With r2SCAN+rVV10, we obtain for rhombohedral GaZnSbTe (space group R3m, rhombohedral) an E_form of -0.4 eV/atom.
With r2SCAN+rVV10, we obtain for Bi2Zr5S13 (space group R-3m) an E_form of -1.4 eV/atom.
Calculations on HfAu2 (space group I4/mmm) with DFT (r2SCAN) yield an E_form of -0.6 eV/atom.
Calculations on orthorhombic TaGaO4 (space group Cmmm, orthorhombic) with DFT (r2SCAN) yield an E_form of -2.7 eV/atom.